* gaseous YBr2(NH2), name: amidodibromoyttrium: binary-encounter-Bethe (BEB) theory on G0W0 levels//ωB97X-D3(BJ) (remark: not checked against measurements) Maxwell-averaged electron ionisation rate coefficient ⟨σv⟩ at T$_{e}$ = 2 eV 6.3e-16 m³/s, Maxwell-averaged electron ionisation rate coefficient ⟨σv⟩ at T$_{e}$ = 3 eV 5e-15 m³/s, Maxwell-averaged electron ionisation rate coefficient ⟨σv⟩ at T$_{e}$ = 5 eV 3e-14 m³/s, Maxwell-averaged electron ionisation rate coefficient ⟨σv⟩ at T$_{e}$ = 10 eV 1.4e-13 m³/s
* gallium zinc oxide (amorphous, 5 Ga per 1 Zn), Zn atom (bonded to 4 O; 3.61 Å from the defect) at an O vacancy holding one H (charge -1; as H on metal; the missing O was bonded to 3 Ga; nearest metals Ga at 1.6 Å, Ga at 2.1 Å, Ga at 2.2 Å, Zn at 3.2 Å and Ga at 3.6 Å): r²SCAN (remark: such values missed their lab check; a learned potential made the glass; metals trap two of the electrons) ⁶⁷Zn quadrupole coupling constant (C_Q) 15.6 MHz, EFG asymmetry parameter η 0.63
* Ru(0001)/β-Si$_{3}$N$_{4}$(0001) CSL heterointerface containing Fe, area per solute 1.58 nm², supercell with 25:3 surface cells, rotation angle 30°, in-plane strains in Si$_{3}$N$_{4}$ of 2.6% and 2.6%: r²SCAN (remark: this method missed its lab check; an idealized interface, with no sites tried inside the Si3N4; the fracture surfaces are metastable) Rice-Wang ΔW$_{sep}$ per solute, solute retained on the cleaved Ru surface (< 0 embrittling) 0.07 eV, solute-induced change in work of separation, with the solute on the Ru side after fracture 0.01 J m⁻²
* gaseous MoCl4(OH), name: tetrachloro(hydroxo)molybdenum: CCSD(T)//ωB97X-D3(BJ) (remark: not checked against measurements) adiabatic ionization energy 8.93 eV, vertical EA 3.66 eV, adiabatic electron affinity 4.03 eV, anion VDE 4.22 eV
* α-aluminum oxide, Au$_\text{Al}$, charge 0, spin 1, about C3 symmetry, nucleus: O with 3 Al at 1.84 to 2.00 Å and 1 Au at 2.16 Å, 2.16 Å from the atom with the most spin, mean of 3 alike: r²SCAN on HSE06 geometries oxygen-17 quadrupole coupling constant (QCC) 2.70 MHz, ∫(ρ↑ − ρ↓) dV over the atom's Voronoi cell 0.169 electrons
* the reaction H2O* → OH* + H* on Rh(211) precovered with 1.7 (Cp) per nm², 1.78 nm² cell: harmonic transition-state theory on optB88-vdW//rev-vdW-DF2 (remark: the same calculation in rev-vdW-DF2 missed its lab check on clean surfaces' barriers; the search may have missed a lower arrangement of the layer) log10 of the forward rate constant in s⁻¹ at 200 °C 6.4, log10 of the forward rate constant in s⁻¹ at 300 °C 7.4, log10 of the forward rate constant in s⁻¹ at 400 °C 8.1, log10 of the backward rate constant in site⁻¹ s⁻¹ at 300 °C and unit coverages 2.9
* bare CoSi2(111), ending in a Si-Co-Si trilayer, ordered monolayer of the phosphonic acid C6H7O3P (R-PO(OH)2 → RPO3H* + ½ H2, R = phenyl), 4.1 molecules per square nanometre, with 2 in the computational cell: BEEF-vdW on rev-vdW-DF2 geometries (remark: this kind of calculation missed its lab check; such changes were mostly too negative; a proton has passed between the heads, so the equation gives their average form; includes a rearrangement of the surface) work function shift relative to the uncoated surface -2.75 eV
* tetragonal STO (space group I4/mcm, #140), Ru$_\text{Ti}$, charge 0, spin 1, about C1 symmetry, nucleus: Ti with 6 O at 1.87 to 2.04 Å, 3.92 Å from the atom with the most spin: r²SCAN on HSE06 geometries (remark: hardly checked against measurements for such a metal; some of the distortion may be the host's own; in a test radical the isotropic part was over 25% off the all-electron value) A$_{iso}$(⁴⁷Ti) 1.02 MHz, ⁴⁷Ti anisotropic hyperfine coupling b (A∥ = a + 2b) -0.08 MHz
* bixbyite indium(III) oxide, B$_\text{In}$, boron relaxed away from the ideal C2 indium position, +2 charged defects at 1×10²⁰ per cm³, scattering by free carriers omitted: r²SCAN + T-matrix and Boltzmann transport (remark: this method missed its lab check on dopants that give free carriers) lattice thermal conductivity κ$_{L}$ at 300 K in the mass-only approximation for defect scattering 12.8 W/mK
* hexagonal lanthana, Fe$_\text{La}$, overall spin moment 7 μB when the defect charge is +2, 6 μB when it is +1: r²SCAN (remark: the spin is unsure; the carrier changes its orbital on the way; one vibration describes it poorly; the host also self-traps holes; from an extrapolated curve; such barriers missed their lab check, and real ones can be far lower) classical thermal barrier for hole capture from the 1D configuration-coordinate model, starting charge state +1 0.19 eV, Marcus barrier for hole capture in charge state +1 0.17 eV
* hydroxylated monoclinic HfO2(001), with 7.6 bridging OH per nm², surface Hf atom (bonded to 6 O, and to Cl of the adsorbate; 1.1 Å below the adsorbate-free surface's top heavy atom) beside reacted HCl (split into Cl (on Hf) and H (on O)), coverage 0.95 per nm²: r²SCAN ΔSCF on r²SCAN+rVV10 geometries (remark: its lab check passed, but had no case like this; other products may be lower; less sure for a transition metal in a compound) Hf 4f7/2 binding energy shift relative to the substrate peak 0.44 eV, ΔBE_initial(Hf 4f7/2) vs. substrate peak 0.26 eV, ΔBE_final(Hf 4f7/2) vs. substrate peak 0.18 eV
* HfZrO4 (space group Pc), Si on Hf's site next to a vacancy of O, on the O site with 2 Hf + 1 Zr neighbours at a mean 2.11 Å, net spin 0 μB at charge 0 and 1 μB at charge -1, in a metastable form at charge 0: r²SCAN (remark: the host also self-traps holes; such energies were too low in their lab check) vertical emission energy for radiative capture of a hole by the defect in charge state -1 2.79 eV